Computed values

crystal; space group; case; functional; remark; binding energy (positive if they attract) [eV]
Mo; #229; Si-Cl complex formed by replacing two Mo atoms with one Si and one Cl, 108-site supercell, 3.15 Å apart, on lattice sites 2.73 Å apart, sharing no host neighbours; RPBE on rescaled r2SCAN geometries; "the same calculation in r2SCAN missed its lab check on indium's pairs in Cu and Ag; may not be converged with the k-mesh"; 0.015